Relaxed structures from a DFT study of these cases:
- the reaction Hf* + F* + H2(g) → HfH* + HF(g) at a top Hf atom (originally bonded to 6 F) on amorphous HfOF2
- the reaction HfH* + 3 F* → Hf vacancy + HfHF3(g) at a top Hf atom (originally bonded to 6 F) on amorphous HfOF2
- the reaction Hf* + 4 F* → Hf vacancy + HfF4(g) at a top Hf atom (originally bonded to 6 F) on amorphous HfOF2
- the reaction Hf* + 4 F* + H2(g) → Hf vacancy + HfHF3(g) + HF(g) at a top Hf atom (originally bonded to 6 F) on amorphous HfOF2
- the reaction Hf* + F* + SiH4(g) → HfH* + SiH3F(g) at a top Hf atom (originally bonded to 6 F) on amorphous HfOF2
- the reaction Hf* + 4 F* + SiH4(g) → Hf vacancy + HfHF3(g) + SiH3F(g) at a top Hf atom (originally bonded to 6 F) on amorphous HfOF2
- a top Hf atom (originally bonded to 6 F) carrying 1 H (the surface has 1 F fewer) on amorphous HfOF2

They can include metastable forms and reference structures, such as a clean host or a free molecule. Learned potentials proposed many of the starting structures, and made any amorphous part.

A slab (F51HHf26O26), relaxed in r2SCAN+rVV10 with the first 36 atoms held:
104
Lattice="11.8 0 0 0 11.8 0 0 0 32.5" pbc="T T F"
F 8.302 3.018 6
F 3.425 2.494 6.614
F 1.346 1.052 7.099
F 0.21 4.776 7.08
F 6.943 0.965 7.198
F 10.165 1.207 7.404
F 5.303 10.45 7.397
O 11.278 10.572 7.471
O 2.032 9.123 7.688
Hf 8.49 2.426 7.787
F 11.496 7.227 7.981
Hf 2.991 1.745 8.289
F 5.58 5.36 8.307
F 3.144 11.524 8.331
F 10.253 3.521 8.374
Hf 11.736 0.439 8.486
Hf 0.27 9.194 8.462
Hf 3.799 9.376 8.499
O 4.122 7.472 8.623
O 7.626 3.801 8.783
Hf 11.379 5.32 8.775
F 4.939 1.356 8.904
F 7.758 10.149 8.856
Hf 6.371 11.631 8.862
F 3.465 3.66 9.016
F 1.748 5.72 8.99
F 9.46 5.774 9.131
O 8.056 1.02 9.328
O 1.35 1.747 9.431
Hf 3.831 5.732 9.371
F 10.28 8.85 9.618
Hf 7.201 5.455 9.745
O 7.505 7.398 9.68
O 0.691 10.729 9.743
O 5.174 10.18 9.813
O 10.751 1.074 10.111
F 0.114 4.137 10.297
F 2.727 9.271 10.293
Hf 8.416 8.893 10.486
F 11.503 6.667 10.565
O 5.386 5.482 10.724
F 6.296 0.163 10.901
F 9.162 10.894 10.974
Hf 8.938 1.121 11.118
F 3.432 11.649 11.096
Hf 0.35 2.276 11.216
F 3.119 6.324 11.177
F 9.813 2.909 11.347
F 7.243 2.478 11.485
F 8.004 5.114 11.565
Hf 1.567 10.556 11.618
O 2.173 2.978 11.728
F 4.763 8.193 11.664
O 7.021 9.562 11.775
Hf 5.063 10.371 11.861
F 4.746 2.521 12.15
O 9.198 8.104 12.156
O 0.437 9.038 12.15
O 0.833 0.527 12.264
Hf 4.877 6.284 12.55
Hf 11.141 7.363 12.461
F 10.242 0.768 12.845
F 7.837 0.644 12.861
O 3.161 10.096 12.903
F 5.349 0.271 13.147
O 11.68 2.969 13.091
F 6.146 4.364 13.147
O 10.062 5.626 13.127
O 6.721 6.85 13.123
Hf 6.415 2.097 13.315
Hf 3.115 3.077 13.348
O 0.735 6.105 13.317
O 3.576 5 13.434
Hf 7.479 8.709 13.579
F 8.088 3.153 13.849
Hf 8.082 5.36 13.812
O 5.584 9.484 13.793
F 8.878 10.249 13.843
O 3.98 7.308 14.12
Hf 11.789 1.118 14.17
Hf 11.378 4.588 14.287
F 2.057 1.607 14.354
F 10.943 8.149 14.422
F 4.835 2.478 14.568
Hf 3.709 9.242 14.574
F 1.741 4.085 14.659
Hf 2.308 6.258 14.714
F 8.531 7.261 14.685
O 0.552 11.118 14.824
F 7.103 0.929 15.138
O 1.848 8.325 15.061
F 9.985 0.745 15.313
F 9.61 4.595 15.27
F 7.076 5.17 15.419
F 11.566 2.682 15.499
Hf 0.22 9.405 15.618
F 7.363 9.613 15.592
Hf 8.457 11.308 15.672
F 0.38 5.803 15.763
F 10.052 10.061 16.122
F 3.81 10.286 16.168
F 3.018 5.8 16.41
F 0.576 9.402 17.464
H 8.245 11.43 17.472

A slab (F51HHf26O26), relaxed in r2SCAN+rVV10 with the first 36 atoms held:
104
Lattice="11.8 0 0 0 11.8 0 0 0 32.5" pbc="T T F"
F 8.302 3.018 6
F 3.425 2.494 6.614
F 1.346 1.052 7.099
F 0.21 4.776 7.08
F 6.943 0.965 7.198
F 10.165 1.207 7.404
F 5.303 10.45 7.397
O 11.278 10.572 7.471
O 2.032 9.123 7.688
Hf 8.49 2.426 7.787
F 11.496 7.227 7.981
Hf 2.991 1.745 8.289
F 5.58 5.36 8.307
F 3.144 11.524 8.331
F 10.253 3.521 8.374
Hf 11.736 0.439 8.486
Hf 0.27 9.194 8.462
Hf 3.799 9.376 8.499
O 4.122 7.472 8.623
O 7.626 3.801 8.783
Hf 11.379 5.32 8.775
F 4.939 1.356 8.904
F 7.758 10.149 8.856
Hf 6.371 11.631 8.862
F 3.465 3.66 9.016
F 1.748 5.72 8.99
F 9.46 5.774 9.131
O 8.056 1.02 9.328
O 1.35 1.747 9.431
Hf 3.831 5.732 9.371
F 10.28 8.85 9.618
Hf 7.201 5.455 9.745
O 7.505 7.398 9.68
O 0.691 10.729 9.743
O 5.174 10.18 9.813
O 10.751 1.074 10.111
F 0.114 4.138 10.298
F 2.727 9.268 10.293
Hf 8.413 8.897 10.493
F 11.501 6.669 10.563
O 5.386 5.48 10.723
F 6.294 0.164 10.898
F 9.16 10.895 10.969
Hf 8.938 1.125 11.114
F 3.428 11.646 11.094
Hf 0.351 2.276 11.216
F 3.119 6.325 11.177
F 9.814 2.911 11.346
F 7.244 2.478 11.48
F 8.006 5.11 11.562
Hf 1.569 10.556 11.617
O 2.17 2.978 11.73
F 4.764 8.193 11.671
O 7.02 9.565 11.783
Hf 5.065 10.372 11.862
F 4.742 2.517 12.147
O 9.205 8.147 12.184
O 0.44 9.037 12.156
O 0.835 0.526 12.262
Hf 4.877 6.282 12.55
Hf 11.144 7.36 12.46
F 7.843 0.641 12.846
F 10.245 0.746 12.831
O 3.162 10.093 12.904
F 5.341 0.27 13.135
O 11.672 2.961 13.091
F 6.148 4.35 13.146
O 10.062 5.625 13.117
O 6.721 6.839 13.118
Hf 6.416 2.094 13.312
Hf 3.114 3.07 13.349
O 0.737 6.103 13.315
O 3.577 4.995 13.436
Hf 7.477 8.713 13.596
F 8.095 3.148 13.842
Hf 8.079 5.354 13.809
O 5.587 9.492 13.805
H 8.668 10.317 13.855
O 3.98 7.305 14.121
Hf 11.78 1.109 14.167
Hf 11.375 4.585 14.281
F 2.049 1.604 14.354
F 10.949 8.132 14.42
F 4.831 2.471 14.565
Hf 3.711 9.239 14.574
F 1.734 4.078 14.653
Hf 2.311 6.247 14.713
F 8.536 7.248 14.678
O 0.556 11.11 14.817
F 7.076 0.918 15.089
O 1.853 8.315 15.071
F 9.963 0.704 15.28
F 9.61 4.597 15.265
F 7.074 5.161 15.416
F 11.548 2.667 15.496
Hf 0.227 9.394 15.604
F 7.384 9.513 15.606
Hf 8.421 11.263 15.637
F 0.38 5.796 15.759
F 10.023 10.022 16.014
F 3.793 10.282 16.171
F 3.023 5.776 16.405
F 0.508 9.412 17.463
F 8.092 11.454 17.472

A slab (F51HHf26O26), relaxed in r2SCAN+rVV10 with the first 36 atoms held:
104
Lattice="11.8 0 0 0 11.8 0 0 0 32.5" pbc="T T F"
F 8.302 3.018 6
F 3.425 2.494 6.614
F 1.346 1.052 7.099
F 0.21 4.776 7.08
F 6.943 0.965 7.198
F 10.165 1.207 7.404
F 5.303 10.45 7.397
O 11.278 10.572 7.471
O 2.032 9.123 7.688
Hf 8.49 2.426 7.787
F 11.496 7.227 7.981
Hf 2.991 1.745 8.289
F 5.58 5.36 8.307
F 3.144 11.524 8.331
F 10.253 3.521 8.374
Hf 11.736 0.439 8.486
Hf 0.27 9.194 8.462
Hf 3.799 9.376 8.499
O 4.122 7.472 8.623
O 7.626 3.801 8.783
Hf 11.379 5.32 8.775
F 4.939 1.356 8.904
F 7.758 10.149 8.856
Hf 6.371 11.631 8.862
F 3.465 3.66 9.016
F 1.748 5.72 8.99
F 9.46 5.774 9.131
O 8.056 1.02 9.328
O 1.35 1.747 9.431
Hf 3.831 5.732 9.371
F 10.28 8.85 9.618
Hf 7.201 5.455 9.745
O 7.505 7.398 9.68
O 0.691 10.729 9.743
O 5.174 10.18 9.813
O 10.751 1.074 10.111
F 0.117 4.133 10.297
F 2.727 9.267 10.287
F 11.542 6.676 10.544
Hf 8.419 8.888 10.513
O 5.405 5.467 10.744
F 6.316 0.155 10.904
F 9.174 10.885 10.965
Hf 8.939 1.119 11.111
F 3.441 11.648 11.098
Hf 0.359 2.268 11.218
F 3.134 6.32 11.176
F 9.802 2.915 11.336
F 7.252 2.483 11.543
F 8.023 5.068 11.551
F 4.782 8.177 11.633
Hf 1.591 10.573 11.61
O 2.188 2.947 11.735
O 7.054 9.589 11.823
Hf 5.084 10.344 11.882
O 9.229 8.029 12.133
O 0.459 9.039 12.144
F 4.804 2.587 12.209
O 0.85 0.524 12.266
Hf 11.187 7.391 12.435
Hf 4.903 6.302 12.576
F 10.276 0.757 12.789
F 7.902 0.65 12.87
O 3.162 10.088 12.893
O 10.092 5.554 12.979
F 5.362 0.267 13.147
O 11.675 2.958 13.087
O 6.766 6.884 13.12
O 0.715 6.063 13.314
Hf 6.454 2.053 13.388
Hf 3.125 3.064 13.359
F 6.168 4.513 13.383
O 3.569 4.987 13.423
Hf 8.214 5.42 13.597
Hf 7.515 8.818 13.674
F 8.096 3.276 13.837
O 5.513 9.373 13.798
F 9.248 10.002 13.905
O 3.959 7.275 14.133
Hf 11.765 1.087 14.172
H 7.177 10.747 14.212
Hf 11.37 4.561 14.273
F 2.028 1.611 14.375
F 10.955 8.041 14.434
F 4.835 2.469 14.601
F 1.716 4.065 14.65
Hf 3.663 9.222 14.576
Hf 2.29 6.235 14.71
F 8.522 7.086 14.715
O 0.556 11.088 14.795
O 1.808 8.281 15.038
F 7.184 1.152 15.115
F 9.969 0.668 15.23
F 9.504 4.717 15.199
F 11.473 2.702 15.48
Hf 8.4 11.174 15.539
Hf 0.17 9.394 15.613
F 7.644 9.22 15.736
F 0.347 5.746 15.768
F 10.093 10.062 16.24
F 3.785 10.272 16.163
F 3.018 5.744 16.394
F 7.792 11.447 17.295
F 0.672 9.382 17.424

A slab (F51HHf26O26), relaxed in r2SCAN+rVV10 with the first 36 atoms held:
104
Lattice="11.8 0 0 0 11.8 0 0 0 32.5" pbc="T T F"
F 8.302 3.018 6
F 3.425 2.494 6.614
F 1.346 1.052 7.099
F 0.21 4.776 7.08
F 6.943 0.965 7.198
F 10.165 1.207 7.404
F 5.303 10.45 7.397
O 11.278 10.572 7.471
O 2.032 9.123 7.688
Hf 8.49 2.426 7.787
F 11.496 7.227 7.981
Hf 2.991 1.745 8.289
F 5.58 5.36 8.307
F 3.144 11.524 8.331
F 10.253 3.521 8.374
Hf 11.736 0.439 8.486
Hf 0.27 9.194 8.462
Hf 3.799 9.376 8.499
O 4.122 7.472 8.623
O 7.626 3.801 8.783
Hf 11.379 5.32 8.775
F 4.939 1.356 8.904
F 7.758 10.149 8.856
Hf 6.371 11.631 8.862
F 3.465 3.66 9.016
F 1.748 5.72 8.99
F 9.46 5.774 9.131
O 8.056 1.02 9.328
O 1.35 1.747 9.431
Hf 3.831 5.732 9.371
F 10.28 8.85 9.618
Hf 7.201 5.455 9.745
O 7.505 7.398 9.68
O 0.691 10.729 9.743
O 5.174 10.18 9.813
O 10.751 1.074 10.111
F 0.122 4.134 10.294
F 2.729 9.267 10.292
Hf 8.416 8.895 10.488
F 11.499 6.663 10.567
O 5.388 5.482 10.722
F 6.272 0.174 10.895
F 9.162 10.899 10.965
Hf 8.941 1.131 11.108
F 3.427 11.644 11.102
Hf 0.352 2.274 11.221
F 3.125 6.319 11.183
F 9.818 2.918 11.338
F 7.242 2.497 11.473
F 8.003 5.125 11.568
Hf 1.569 10.55 11.618
O 2.177 2.957 11.737
F 4.769 8.189 11.676
O 7.023 9.569 11.778
Hf 5.066 10.368 11.863
O 0.444 9.027 12.148
F 4.745 2.521 12.153
O 9.204 8.121 12.166
O 0.812 0.51 12.258
Hf 11.144 7.359 12.464
Hf 4.884 6.269 12.557
F 7.818 0.639 12.814
F 10.213 0.782 12.856
O 3.167 10.084 12.905
O 11.678 2.958 13.095
F 6.136 4.39 13.143
O 10.06 5.625 13.126
O 6.725 6.869 13.129
F 5.347 0.267 13.152
Hf 6.42 2.092 13.301
O 0.731 6.094 13.319
Hf 3.11 3.058 13.362
O 3.567 4.985 13.438
Hf 7.493 8.725 13.588
F 8.084 3.171 13.828
Hf 8.077 5.373 13.812
O 5.598 9.486 13.811
F 8.858 10.325 13.831
O 3.987 7.29 14.126
Hf 11.766 1.083 14.169
Hf 11.366 4.576 14.283
F 2.045 1.593 14.363
F 10.95 8.153 14.424
F 4.848 2.473 14.567
Hf 3.721 9.226 14.572
F 1.724 4.063 14.667
Hf 2.309 6.237 14.714
F 8.54 7.271 14.688
O 0.57 11.097 14.822
F 7.178 0.947 15.087
O 1.859 8.302 15.062
H 10.071 0.61 15.233
F 9.601 4.599 15.27
F 7.071 5.18 15.418
F 11.483 2.622 15.495
Hf 0.247 9.388 15.624
F 7.425 9.617 15.61
Hf 8.531 11.326 15.677
F 0.373 5.786 15.762
F 10.078 10.046 16.136
F 3.79 10.261 16.175
F 3.016 5.769 16.408
F 0.594 9.387 17.473
F 8.349 11.728 17.491
